## gas-phase ion-pair formation e⁻ + Ti(NCO)(NMe2)3 → Ti(NCO)(NMe2)2⁻ + NMe2⁺ (rearranged) + e⁻
PBE0-D3(BJ)//ωB97X-D3(BJ) results
remark: not checked against measurements
thermodynamic threshold (T = 0 K): 8.48 eV

## the gas-phase ion-pair formation e⁻ + Co(CO)(NO)(PMe3) → Co(NO)(PMe3)⁻ + CO⁺ + e⁻
ωB97M-V//ωB97X-D3(BJ) results
remark: not checked against measurements; spin-contaminated; a structure keeps a stray imaginary mode
thermodynamic threshold (T = 0 K): 15.27 eV

## gas-phase dissociative electron attachment e⁻ + PMe2(NEtMe) → PMe(NEtMe) + CH3⁻
r2SCAN-D4//ωB97X-D3(BJ) results
remark: not checked against measurements
thermodynamic threshold (T = 0 K): 2.78 eV

## gas-phase dissociative electron attachment e⁻ + AlBr3(py) → AlBr2(py)⁻ (as loosely held pieces) + Br, py: pyridine
CCSD(T)//ωB97X-D3(BJ) results
remark: not checked against measurements; a ground state's spin is unsure
thermodynamic threshold (T = 0 K): 3.03 eV

## the gas-phase dissociative electron attachment e⁻ + La(NMe2)2(OH) → La(NMe2)(OH)⁻ + NMe2
CCSD(T)//ωB97X-D3(BJ) results
remark: not checked against measurements
thermodynamic threshold (T = 0 K): 2.60 eV

## gas-phase dissociative ionization e⁻ + Ni(dmae)2 → Ni(dmae)⁺ + dmae + 2 e⁻, dmae: 2-dimethylaminoethoxo
PBE0-D3(BJ)//ωB97X-D3(BJ) results
remark: not checked against measurements
thermodynamic threshold (T = 0 K): 10.52 eV

## gas-phase ion-pair formation e⁻ + LaH(iPr)2 → LaH(iPr)⁺ + iPr⁻ + e⁻
PBE0-D3(BJ)//ωB97X-D3(BJ) results
remark: not checked against measurements
thermodynamic threshold (T = 0 K): 7.76 eV

## gas-phase dissociative ionization e⁻ + Pd(OH)(hfac) → Pd(hfac)⁺ + OH + 2 e⁻, hfac: hexafluoroacetylacetonato
ωB97M-V//ωB97X-D3(BJ) results
remark: not checked against measurements
thermodynamic threshold (T = 0 K): 11.13 eV

## gas-phase dissociative ionization e⁻ + BCl2(iPr-amd) → BCl(iPr-amd)⁺ + Cl + 2 e⁻, iPr-amd: N,N'-diisopropylacetamidinato
r2SCAN-D4//ωB97X-D3(BJ) results
remark: not checked against measurements
thermodynamic threshold (T = 0 K): 9.70 eV

## gas-phase dissociative ionization e⁻ + SeMePh → SeMe⁺ + Ph + 2 e⁻
B2GP-PLYP-D3(BJ)//ωB97X-D3(BJ) results
remark: not checked against measurements
thermodynamic threshold (T = 0 K): 11.99 eV

## gas-phase dissociative electron attachment e⁻ + Sb(NEtMe)2(OH) → Sb(NEtMe)(OH) + NEtMe⁻
PBE0-D3(BJ)//ωB97X-D3(BJ) results
remark: not checked against measurements
thermodynamic threshold (T = 0 K): 1.80 eV

## the gas-phase dissociative ionization e⁻ + ScEt2(NH2) → ScEt2 + NH2⁺ + 2 e⁻
PBE0-D3(BJ)//ωB97X-D3(BJ) results
remark: not checked against measurements
thermodynamic threshold (T = 0 K): 15.40 eV